First-principles data

Crystal, Symmetry, System, Functional, Remark, Result
Co3Ni5, Cmmm, -, PBEsol+DMFT, -, largest screened d-shell local moment in the paramagnetic phase 1.244 μ_B; max. instantaneous d moment 1.743 μ_B; QP mass enhancement 2.667
FeMoV₂(110) surface, Fm3̄m, 4.1 Å thick, PBEsol, -, DOS within ~0.2 eV of EF 1.337 states/eV per atom
Mg4IrPtAl2, P-6m2, "Zn substituting for Pt, 1 in 4", OFR2, doubtful, DOS within ~0.4 eV of EF 0.342 states/eV per atom
Mn₃Ti₃Sc₂P₄, Pmm2, -, LDA, -, DOS within ~0.4 eV of EF 0.676 states/eV per atom; spin polarisation of the electronic states near the Fermi level 6.95 %; largest local spin magnetic moment μ_spin 3.169 μ_B
ordered ZnS₀.₄Te₀.₆(100) surface, I4̄m2, 8.2 Å thick, HSE12s, -, computed energy band gap 2.45 eV
W₃TaTi₂N₆, Pmm2, "neutral V_N (next to 2 Ti and 4 W), calculated in a cell of 24 atoms", PBEsol, -, DOS within ~0.4 eV of EF 0.285 states/eV per atom
ordered In₀.₅Ga₀.₅Se₀.₇₅Te₀.₂₅, Pm, -, rVV10, -, compression modulus 28 GPa
ordered Mg₀.₂₅Zn₀.₇₅Se₀.₂₅Te₀.₇₅, Cm, -, r2SCAN, -, E_f -0.73 eV/atom
Mo₃Nb₂(101̄1) surface, R3̄m, 11.2 Å thick, HSE06, doubtful: it includes the strain energy of another functional's geometry, surface formation energy 3.31 J m-2
Ga₂CoFe₄, R3̄m, "Os_Fe (next to 3 Co, 7 Fe and 4 Ga), substitution level 1/16", SevenNet-0 (machine-learned potential), -, substitution energy E_sub 0.41 eV
ordered Cd₀.₇₅Zn₀.₂₅S₀.₂₅Se₀.₇₅, Amm2, "Al_Zn, substitution level 1/4", r2SCAN, -, substitution energy E_sub 0.58 eV
Rh₅MnSe₈, I4̄m2, -, PBEsol, -, a-axis lattice constant 7.233 Å; unit-cell edge length c 10.27 Å